Calculated properties

Crystal	Case	Functional	Result
aqueous-phase [SbCl3(H2O)]	sawhorse structure, 2S + 1 = 1	B3LYP-D4/C-PCM with no outer waters	oxygen–hydrogen bond length for the most positive hydrogen 0.972 Å; ZPE 70.4 kJ/mol; co-ordination number of the antimony centre 4
aqueous species Co(H2O)6³⁺	octahedral coordination, spin singlet	B3LYP-D4/C-PCM with no outer waters	oxygen–hydrogen bond length for the most positive hydrogen 0.976 Å; ZPE 414.8 kJ/mol; harmonic νs(Co–L) 479 cm-1; co-ordination number of the cobalt centre 6
[MoO3(C2H4NO2)(H2O)]- (solvent: water)	distorted octahedral, singlet, ligand bound by 1 amine N and 1 carboxyl O; ligand, in any protonation state: glycinate	B3LYP-D4/C-PCM with no outer waters	oxygen–hydrogen bond length for the most positive hydrogen 0.970 Å; ZPE 274.0 kJ/mol; co-ordination number of the molybdenum centre 6
aqueous-phase [Hf(OH)4(H2O)2]	geometry: distorted octahedral, multiplicity: 1	B3LYP-D4/C-PCM with no outer waters	oxygen–hydrogen bond length for the most positive hydrogen 0.971 Å; ZPE 253.5 kJ/mol; co-ordination number of the hafnium centre 6